monoclinic hafnia, Ba_Hf–V_O pair, in its lowest form at each charge by DFT-r2SCAN (remark: not checked against measurements) => Ω_rel for q = -2 with EF at the valence-band maximum 13.7 Å3, ΔV_rel (q = -2, EF = EC) 12.0 Å3, ∂E^f/∂ε_biax, (001) plane, tensile ε > 0, q = -2, EF = VBM -332 meV/%, ∂E_form/∂ε for [100] uniaxial loading with free lateral relaxation, tensile strain positive, charge -2, Fermi energy at the VBM -131 meV/%
theta-Al2O3 in C2/m, interstitial Ga, in the lowest form on its migration path by DFT-PBEsol (remark: a rival form or path lies close; not checked against measurements) => Ω_rel for q = +3 with EF at the valence-band maximum 14.3 Å3, ΔV_rel (q = +3, EF = EC) 35.9 Å3
wurtzite gallium nitride, Cd_Ga–Si_Ga pair, in its lowest form at each charge by DFT-HSE06 (remark: not checked against measurements) => Ω_rel at q = 0 2.7 Å3, formation energy sensitivity to equibiaxial tensile strain in the (001) plane for the defect with charge 0, ∂E_form/∂ε -62 meV/%, strain sensitivity of the defect formation energy under [100] uniaxial tensile stress, signed minimum over orientations (q = 0) -36 meV/%, dE_f/dε for uniaxial stress ∥ [100] (ε > 0 in tension, q = 0, max. over orientations) -12 meV/%